| crystal | symmetry | system | functional | remark | result |
|---|---|---|---|---|---|
| BaPb2SrO4 | Cmmm | - | HSE06 | doubtful: the cell and its end members may not have kept one structure | mixing energy relative to Ba3SrO4 and Pb3SrO4 in the Cmmm structure -31.95 meV atom⁻¹ |
| MgAs2O6 | P-31m | neutral As vacancy, 27-atom cell, from the pure elements | r2SCAN | - | energy of formation 11.89 eV |
| K2LaO6I | Fm-3m | - | SevenNet-0 (machine-learned potential) | - | bulk elastic modulus 102 GPa |
| NbCoGe | F-43m | - | revTPSS | doubtful | directionally averaged hole effective mass (harmonic mean) 0.595 mₑ |
| ZrHf3TaCo | Imm2 | - | r2SCAN | - | calculated band gap 0.00 eV |
| Rb2Au2SeTe | Amm2 | - | r2SCAN | - | atomic volume 36.0 Å3/atom |
| Co2Ag3Al3(010) slab | Cm | thickness t = 4.3 Å | HSE03 | - | density of states within about 0.2 eV of the Fermi energy 0.272 states/eV per atom; spin polarization P close to the Fermi level 10.83 %; max. atomic spin moment m_s 2.173 Bohr magnetons |
| NbRhPtPd | I-4m2 | - | r2SCAN | - | lattice constant a 3.946 angstrom; unit-cell edge length c 7.787 angstrom |